Computed values

low quartz (silicon(IV) oxide), O–O complex (O_i–O_i), charge 0, spin 1, about C1 symmetry, nucleus: O with 2 Si at 1.61 to 1.62 Å, 3.2 Å from the atom with the most spin by HSE06 => isotropic hyperfine interaction with the oxygen-17 nucleus -1.22 MHz, anisotropic part b of the ¹⁷O hyperfine interaction (A∥ = a_iso + 2b) -0.97 MHz, nuclear quadrupole coupling constant of ¹⁷O -5.59 MHz, quadrupolar asymmetry parameter ηQ 0.19, local spin population from Voronoi analysis 0.007 electrons, spin-up minus spin-down p occupation in the atom's PAW sphere 0.006 electrons
m-hafnium(IV) oxide, Ni substituting for Hf (NiHf), charge 0, spin 1, about C1 symmetry, nucleus: O with 1 Ni at 1.86 Å and 2 Hf at 2.05 to 2.12 Å, 1.86 Å from the atom with the most spin by r²SCAN on HSE06 geometries (remark: the ground state is unsure; in a test radical the isotropic part was over 25% off the all-electron value) => isotropic hyperfine interaction with the oxygen-17 nucleus -4.11 MHz, anisotropic part b of the ¹⁷O hyperfine interaction (A∥ = a_iso + 2b) 2.23 MHz
alpha-aluminum(III) oxide, native O interstitial (O_i), charge +1, spin 1/2, about C1 symmetry, nucleus: O with 4 Al at 1.88 to 1.94 Å, 2.3 Å from the atom with the most spin by HSE06 => isotropic hyperfine interaction with the oxygen-17 nucleus -7.01 MHz, anisotropic part b of the ¹⁷O hyperfine interaction (A∥ = a_iso + 2b) -6.35 MHz, nuclear quadrupole coupling constant of ¹⁷O -2.72 MHz, quadrupolar asymmetry parameter ηQ 0.84, local spin population from Voronoi analysis 0.032 electrons, s contribution to the site's PAW-sphere spin magnetisation 0.001 electrons
monoclinic InGaZnO4 (indium gallium zinc oxide) in P2/m, monoclinic, Al–F complex (Al_Ga–F_i), Ga and Zn ordered in rows, charge +2, spin 3/2, about C1 symmetry, nucleus: O with 1 Ga at 1.91 Å and 2 Zn at 2.04 Å, 5.87 Å from the atom with the most spin by DD-PBE0 on HSE06 geometries => isotropic hyperfine interaction with the oxygen-17 nucleus -17.1 MHz, anisotropic part b of the ¹⁷O hyperfine interaction (A∥ = a_iso + 2b) -36.5 MHz, nuclear quadrupole coupling constant of ¹⁷O -10.4 MHz, local spin population from Voronoi analysis 0.695 electrons
monoclinic zirconium(IV) oxide, N substituting for O (NO), charge 0, spin 1/2, on the O site with 3 Zr at a mean 2.09 Å, about C1 symmetry, nucleus: O with 3 Zr at 2.05 to 2.16 Å, 2.83 Å from the atom with the most spin by DD-PBE0 on HSE06 geometries (remark: this charge is never the stable one) => isotropic hyperfine interaction with the oxygen-17 nucleus -7.85 MHz, anisotropic part b of the ¹⁷O hyperfine interaction (A∥ = a_iso + 2b) -5.20 MHz, nuclear quadrupole coupling constant of ¹⁷O -0.66 MHz, local spin population from Voronoi analysis 0.031 electrons
wurtzite zinc monoxide in P6_3mc, hexagonal, vacancy–vacancy complex (VO–VZn), charge +2, spin 1, about Cs symmetry, nucleus: O with 4 Zn at 1.95 to 1.98 Å, 3.04 Å from the atom with the most spin, mean of 2 alike, the higher in isotropic coupling's size of 2 such by PBEsol on HSE06 geometries => isotropic hyperfine interaction with the oxygen-17 nucleus -0.76 MHz, anisotropic part b of the ¹⁷O hyperfine interaction (A∥ = a_iso + 2b) -3.42 MHz, nuclear quadrupole coupling constant of ¹⁷O -0.56 MHz, local spin population from Voronoi analysis 0.046 electrons